crystal & space group & system & theory & density of states N(E) averaged over approximately E_F ± 0.4 eV [states/eV per atom] \\
\hline
Y6Si2SbTe3 & P-1 & neutral Sb-on-Si antisite defect, simulation box of 36 atoms & DFT-PBEsol & 0.274 \\